Bi2TlO4F (C2/m) was studied in r2SCAN+D3(BJ) (remark: without LO-TO splitting), where its top optical phonon equals 487 cm-1.
Ta2V3C2N3 (P-6m2) was studied in HSE, where its energy of formation equals -0.79 eV/atom.
Within HSE03, Co2Ni2AsP (Imma) (remark: doubtful: the cell and its end members may not have kept one structure) is found to have an energy of mixing from CoNiP and CoNiAs in the P4/nmm structure of 12.43 meV/atom.
tetragonal BaCa2La (#123) was studied in r²SCAN, where its volume equals 46.6 Å³/atom.
Within GGA-PBEsol, rhombohedral C2Zr3 (#167) is found to have a bulk modulus of 185 GPa.
hexagonal C2PSbY4 (#187) was studied in r2SCAN-L, where its density of states within about 0.2 eV of the Fermi level equals 0.332 states/eV per atom.
Within GGA-PBEsol, tetragonal Cs2MgPbS4 (#121) is found to have an energy of formation of -0.91 eV/atom.
Within DD-r2SCANH, HfZrO4 (I-4m2) (+1.5% biaxial strain in the (001) plane, other dimensions held) is found to have a theoretical band gap of 6.51 eV.
BaAuZn2 (R3m) was studied in GGA-PBEsol, where its phonon-limited resistivity at 300 K equals 33.2 μΩ cm.
rhombohedral Cl6MgV (#148) (on the lattice of MgCrCl6) was studied in GGA-PBEsol, where its lowest optical phonon at the zone centre (negative if imaginary) equals 105.9 cm⁻¹.
orthorhombic calcium titanate (CaTiO3) (#74) (on the lattice of CaSnO3) was studied in GW (G0W0 from r2SCAN), where its theoretical smallest direct gap equals 3.473 eV. In the lab, unstrained CaTiO3 (orthorhombic perovskite, Pnma) shows a smallest direct gap of 3.5 eV (Gamma-Gamma, approximate).
tetragonal MgPd2Pt (#123) (+1% biaxial strain in the (001) plane) was studied in HSE (remark: without LO-TO splitting), where its top optical phonon equals 255 cm-1.
Within r2SCAN+SOC, tetragonal AlRu3Ti2 (#123) (+3.6% biaxial strain in the (001) plane) is found to have a density of states within about 0.2 eV of the Fermi level of 0.456 states/eV per atom, an energy relative to the unstrained cell of 49.17 meV/atom and a mean in-plane stress, positive in tension of 14.79 GPa.
rhombohedral Ga2LaZn (#166) (on the lattice of LaAuGa2) was studied in PET-OMAD-S (machine-learned potential), where its lowest optical phonon at the zone centre (negative if imaginary) equals 35.38 cm⁻¹.
Within GGA-PBEsol, TlZnF3 (Pm-3m) (remark: without LO-TO splitting) is found to have a top optical phonon of 356 cm-1.
Within r²SCAN, tetragonal Bi3GaHf2 (#115) (-4.5% biaxial strain in the (001) plane) is found to have a strain normal to the (001) plane of 2.929 %.
Within HSE, cubic Ir4Mg3Zr (#229) is found to have a density of states within about 0.2 eV of the Fermi level of 0.232 states/eV per atom.
tetragonal GaGeKSe4 (#82) was studied in HISS, where its theoretical band gap equals 3.59 eV. In experiments on GaGeKSe4 (monoclinic), the band gap is 2.32 eV.
Within GGA-PBEsol, orthorhombic ordered TaAs0.5P0.5 (#26) (on the lattice of Mo2AsP) is found to have an electron-phonon coupling constant λ of 0.203 and an electrons' mean free path at 300 K of 10.47 nm.
Rb2PdF3Br (Amm2) was studied in PET-MAD-S 1.6+D3(BJ) (machine-learned potential) (remark: doubtful: it relaxed to a cell whose proportions differ from the given one's by over 8%), where its energy of formation equals -2.20 eV/atom.
Within r²SCAN, monoclinic ordered Sc0.25In0.25Al0.5N (#12) (at 2 GPa) is found to have a lowest optical phonon at the zone centre (negative if imaginary) of 171.3 cm⁻¹, a mean lattice thermal conductivity at 300 K of 13.99 W/(m K) and a mean lattice thermal conductivity at 300 K with a single isotope of each element of 14.00 W/(m K).
PbNbNO2 (I4cm) was studied in GGA-PBEsol, where its hole mass (harmonic mean over directions) equals 0.342 m_e, its highest zone-centre vibration of the computed cell equals 872.1 cm⁻¹, its shear modulus (Hill average) equals 65.35 GPa, its Young's modulus (Hill average) equals 166.2 GPa, its elastic constant C11 equals 263.4 GPa and its elastic constant C12 equals 87.59 GPa.
Within HSE, tetragonal ordered Mg0.5Zn0.25Cd0.25O (#82) is found to have a highest zone-centre vibration of the computed cell of 549.2 cm⁻¹ and an energy of mixing from MgCdO2 and MgZnO2 in the I-42d structure of 10.98 meV/atom.
cubic PtSiV6 (#200) was studied in r²SCAN, where its lattice constant a equals 4.739 Å, its density equals 8.250 g/cm³ and its mean distance to the nearest neighbour equals 2.418 Å.